Calculated properties

gaseous LaCl3(OH2), name: aquatrichlorolanthanum
functional: binary-encounter-Bethe (BEB) theory on G0W0 levels//ωB97X-D3(BJ)
remark: not checked against measurements
peak electron-impact total ionization cross section (TICS): 18.5 Å²
electron energy at the peak of the ionisation cross section: 68 eV